[RPA@r2SCAN] tetragonal NaLiSrSiO₄ (space group #82): energy of mixing from Li2SrSiO4 and Na2SrSiO4 in the I-42m structure = -13.32 meV/atom